Compound & Theory & Zero-point shift of the gap at a fixed lattice [meV] & Shift of the gap at 300 K at a fixed lattice [meV] \\
\hline
B2 cesium iodide & PBEsol's harmonic phonons & -117 & -408 \\
antifluorite sodium polonide & PBEsol's harmonic phonons & -67 & -173 \\